FeNi4Pd2Pt (#25); DFT (PBEsol); magnetic moment 0.8 μB/atom
HfO8Si2Sn (#119); DFT (PBEsol); electron effective mass 0.39 m_e
N3TaVW (#38), +2.4% uniaxial strain along [001], other dimensions held; DFT (r2SCAN); density of states within about 0.2 eV of the Fermi level 0.445 states/eV per atom; energy relative to the unstrained cell 11.16 meV/atom; uniaxial stress, positive in tension 14.89 GPa
gallium telluride, 2D sheet; DFT (PBEsol); lowest optical phonon at the zone centre (negative if imaginary) 43.50 cm⁻¹
sinoite (disilicon dinitride oxide), -4.5% biaxial strain in the (010) plane, other dimensions held; DFT (PBEsol); mean distance to the nearest neighbour 1.652 Å; shortest distance from O to its first shell of neighbours 1.620 Å; longest distance from O to its first shell of neighbours 1.620 Å
BaBi2Ca2 (#164); PET-OMat-S (machine-learned potential) (remark: without LO-TO splitting); highest zone-center phonon 162 cm-1
parascandolaite (potassium magnesium fluoride); HSE06@PBE; calculated band gap 9.5 eV
AsFV (#156); PBE+D3(BJ); volume 14 Å³/atom
rock-salt scandium phosphide; DFT (PBEsol); Poisson's ratio (Hill average) 0.238; longitudinal speed of sound in a polycrystal 7.446 km/s; transverse speed of sound in a polycrystal 4.365 km/s; elastic Debye temperature 548.5 K
InLuV (#42); DFT (PBEsol); magnetic moment 0.0 μB/atom
selenium (#152), +1% uniaxial strain along [11-20]; PBE+D3(BJ); lattice constant a 4.061 Å; lattice constant c 5.126 Å; density 5.339 g/cm³; mean distance to the nearest neighbour 2.442 Å; shortest distance from Se to its first shell of neighbours 2.442 Å; longest distance from Se to its first shell of neighbours 2.445 Å [measured: unstrained Se (P3121): a = 4.364 Å (300 K); unstrained Se (α, blue, hexagonal, P3121): density = 4.79 g/cm³ (293 K)]
tantalum trialuminide (#44); DFT (PBEsol); density of states within about 0.2 eV of the Fermi level 0.383 states/eV per atom; mean Fermi velocity 6.613 10⁵ m/s
AlO7Si2Y (#5); DFT (PBEsol); density 3.924 g/cm³; mean distance to the nearest neighbour 1.703 Å; lattice constant a 6.509 Å; lattice constant b 8.229 Å; lattice constant c 4.560 Å; β of the conventional cell 100.2 °
C2Si (#156), -3.6% biaxial strain in the (0001) plane, other dimensions held; DFT (PBE); lowest optical phonon at the zone centre (negative if imaginary) 223.8 cm⁻¹; mean electronic relative permittivity 6.964; long-wavelength refractive index (mean over directions) 2.639; birefringence (extraordinary less ordinary index) 0.025
ordered Sn0.5Ge0.5 (#119), +2.4% biaxial strain in the (001) plane; DFT (LDA); density of states within about 0.2 eV of the Fermi level 0.144 states/eV per atom
AsSbSe2Te (#160); MACE-MPA-0+D3(BJ) (machine-learned potential); elastic constant C44 25.57 GPa; Poisson's ratio (Hill average) 0.318
ordered Hf0.25Zr0.75O2 (#38), -1% biaxial strain in the (001) plane; PET-MAD-S 1.6+D3(BJ) (machine-learned potential); energy relative to the unstrained cell 4.092 meV/atom; mean in-plane stress, positive in tension -5.990 GPa
Ba2LaO6Ta (#12), +2% biaxial strain in the (001) plane; DFT (PBEsol); calculated band gap 3.6 eV
Br6KRbSe (#129); r2SCAN+D3(BJ) (remark: doubtful: it includes the strain energy of another functional's geometry); energy relative to the I-4m2 order -0.474 meV/atom
FeIInP (#99); rev-vdW-DF2; formation energy 0.1 eV/atom
Bi8FePt7Ru8 (#225); DFT (PBE); magnetic moment 0.0 μB/atom
AlBiO6Sr2 (#225); SevenNet-l3i5 (machine-learned potential); volume 13 Å³/atom
ordered HgS0.5Te0.5 (#115), -0.5% biaxial strain in the (001) plane; DFT (PBE); energy relative to the unstrained cell 0.203 meV/atom; mean in-plane stress, positive in tension -0.197 GPa
ordered Hf0.5Zr0.5O2 (#7), -1% uniaxial strain along [010]; DFT (r2SCAN); calculated smallest direct gap 4.664 eV
ordered ZnS0.5Te0.5 (#156), +1.12% shear strain between [1-100] and [11-20]; DFT (LDA); hole mass (harmonic mean over directions) 0.237 m_e; energy relative to the unstrained cell 0.231 meV/atom; shear stress 0.283 GPa
Ni3Si (Pm-3m); DFT (LDA) (remark: doubtful); density of states within about 0.2 eV of the Fermi level 0.461 states/eV per atom
ScBAs2 (Cm); DFT (LDA); density of states within about 0.4 eV of the Fermi level 0.257 states/eV per atom
AlAs2Ga2P (#156), +1% biaxial strain in the (0001) plane; GFN1-xTB (tight binding); volume 23 Å³/atom
CdZnGe2O6 (R3); revPBE (remark: doubtful); hole mass (harmonic mean over directions) 2.906 m_e
AlBNP (#187); DFT (LDA); calculated smallest direct gap 0.698 eV
GeN4Sn2 (#11); DFT (LDA) (remark: doubtful); hole mass (harmonic mean over directions) 3.917 m_e
Ba3In2O3Te3 (#44); DFT (PBEsol); volume 28 Å³/atom